Simulation summary

At the r2SCAN level, the Fe-Ir-Ga compound FeIr4Ga3 (P4/mmm) shows a plasma frequency of 3.86 eV, an rms band velocity at the Fermi level of 4.06 ×10⁵ m/s, a product of electrical resistivity ρ and carrier mean free path λ of 20.6 ×10⁻¹⁶ Ω m², a lowest plasma frequency ωp of 3.62 eV, a maximum plasma frequency of 3.98 eV and a ρ0λ along the best axis of 19.4 ×10⁻¹⁶ Ω m².

At the r2SCAN level, AuSc6As2Se3 (C2/m) shows an Im ε_inter at ħω = 3 eV of 6.7 and an Im ε_inter at ħω = 5 eV of 9.2.

At the r2SCAN level, the sodium manganese phosphide NaMnP (P4/nmm) shows an ab-plane effective electron mass of 1.3 mₑ and an electron effective mass along c of 1.9 mₑ.

At the r2SCAN level, CaMg14Cu (Amm2) shows a Ca 3d partial density of states at the Fermi level per eV per Ca atom of 0.85 and a Cu 3d partial density of states at the Fermi level per eV per Cu atom of 0.060.